Formula  Symmetry  System  Theory  Remark  Result
CeMn₂Si₂  I4/mmm  -  GGA-PBE  -  ρ 6.30 g/cm3; E_hull (compound itself excluded from the hull) -38 meV/atom; cohesion energy 4.83 eV atom⁻¹; DOS at the Fermi level 0.35 per eV per atom
AgF₆LiPb₂  R3  -  a learned potential, on a structure that the potential relaxed and DFT didn't  -  MLIP-relaxed volume (no DFT relaxation) 14.49 A^3/atom; formation energy from a machine-learning potential on its own relaxed structure without DFT relaxation -2.196 eV atom⁻¹; ML-potential decomposition energy (negative if stable, structure relaxed by the potential and not by DFT) 51 meV/atom
Mn5O8  R-3m  -  r²SCAN  -  E_f -1.97 eV atom⁻¹
NiRh₂Ru₃  P6̄2m  -  r²SCAN  -  maximum atomic magnetic moment μ_max 0.28 μB; net magnetization 0.11 T; Fermi-level spin polarization magnitude 8 %; energy change from FM to the most stable non-FM ordering 5 meV per magnetic atom
AlLi₃P₂  I4̄2d  -  r²SCAN  -  cell volume per atom 16.1 A^3/atom
Ba2CoSi2O7  P-421m  -  GGA-PBEsol  the magnetic order is undecided  total magnetic moment per atom 0.00 μB/atom
CsF₃V  P6₃/mmc  -  HSE  -  total magnetic moment per atom 0.00 μB/atom
Cl₆MnNa₂  R3  -  r2SCAN+U  -  E_f -1.48 eV atom⁻¹
Cs3InCl6  Fm-3m  -  r²SCAN  -  ρ 3.18 g/cm3; cohesion energy 3.18 eV atom⁻¹
Cl₆Cs₂MnPd  P4/mmm  transition: Néel  PBE force theorem  -  Curie–Weiss temperature from the magnetic force theorem -128 K; energy width of the spin-wave dispersion within the force-theorem approach 405 meV; spin-wave velocity (magnetic force theorem) 30.9 km s⁻¹
RbTlTa2O6  Fm-3m  -  HSEsol  -  calculated Eg^dir 1.71 eV; ρ 9.67 g/cm3; E_hull (compound itself excluded from the hull) 63 meV/atom
B₂BaKLuO₆  R3m  -  HSE  -  calculated Eg^dir 5.93 eV
LiN₂Ta  I4₁/amd  -  r2SCAN+rVV10  -  E_f -1.32 eV atom⁻¹
InNaP₂  P2₁  -  r2SCAN+rVV10  -  ρ 3.30 g/cm3; E_hull (compound itself excluded from the hull) 92 meV/atom; cohesion energy 3.06 eV atom⁻¹
LiReO₄ (lithium rhenate(VII))  P6₃mc  -  r2SCAN+U  -  total magnetic moment per atom 0.00 μB/atom
Hf₃Ni₂  P4/mbm  -  r²SCAN  -  total magnetic moment per atom 0.00 μB/atom
Co₂KO₃  Cm  -  r2SCAN+U+rVV10  -  E_f -1.30 eV atom⁻¹
KGaH4  I41/amd  -  HSE  -  calculated Eg^dir 5.57 eV; ρ 2.04 g/cm3; E_hull (compound itself excluded from the hull) 12 meV/atom
CaCu₆O₈  Fm3̄m  -  r²SCAN  -  total magnetic moment per atom 0.05 μB/atom
Cs2PbBrF5  I4mm  -  r2SCAN+rVV10  -  calculated band gap Eg 2.68 eV
Cu₃S₂Tl  P6₃/mmc  -  HSE  -  calculated Eg^dir 2.26 eV; ρ 4.82 g/cm3; E_hull (compound itself excluded from the hull) 25 meV/atom
BrCl₂Fe  Pnnm  -  r2SCAN+U+rVV10  -  E_f -0.87 eV atom⁻¹
MnO (manganous oxide)  I4̄3d  -  r2SCAN+U  -  calculated Eg^dir 0.73 eV
Mg3O(CN2)2  R3m  -  r²SCAN  -  total magnetic moment per atom 0.00 μB/atom